At the PBEsol level, a (001) film of PtCu2 (ca. 11 Å thick, outermost copper exchanged for iron) shows a work function of 5.04 eV.